Simulation summary

[PBEsol] zb-GaN:In with In on 41.7% of cation sites, stress-free, one quasi-random Ga28In20N48 cell (remark: the same calculation in HSE06 missed its lab check): calculated VBM–CBM gap (counting any defect levels) = 0.6 eV
[transition-state theory on optB88-vdW//r2SCAN+rVV10] amorphous HfO2 with 6.7×10¹⁴ OH/cm², reaction [C5H7O2]* + Ru(tmm)(CO)3 → [C5H7O2]Ru(tmm)(CO)2* + CO (Ru(tmm)(CO)3 = tricarbonyl(trimethylenemethane)ruthenium) at a full inhibitor layer of acetylacetone (enol) (bound by Hacac + OH* → C5H7O2* + H2O; 3.3 per nm²), less one molecule per cell,, 1.19 nm² cell, gas at 10 Pa (remark: not checked against measurements; an unconfirmed saddle; one patch of a glass that a learned potential made; with estimated vibrations): log₁₀ of the net reaction rate per surface site (s⁻¹) at 150 °C, side reactions ignored = -18.0, log₁₀ of the net reaction rate per surface site (s⁻¹) at 250 °C, side reactions ignored = -14.7, log₁₀ of the net reaction rate per surface site (s⁻¹) at 350 °C, side reactions ignored = -12.4